{"formula": "W(110), with half a layer of O in threefold hollows (2×1)", "case": "Cl atom (bonded to 3 W of the surface) of the adsorbed product of the step TiCl4 → TiCl3* + Cl*, coverage 0.88 per nm²", "xc": "r2SCAN+rVV10", "remark": "the product may have lower forms", "minimum Cl–W bond distance to the substrate [angstrom]": 2.48, "maximum bond length r_max(Cl–W_surf) [angstrom]": 2.70, "height relative to the topmost heavy atom of the surface before adsorption [angstrom]": 0.8}